Calculated properties

GeSi3O8 [No. 12]
functional: DFT-PBEsol
shortest distance from Ge to its first shell of neighbours: 1.868 Å
longest distance from Ge to its first shell of neighbours: 1.902 Å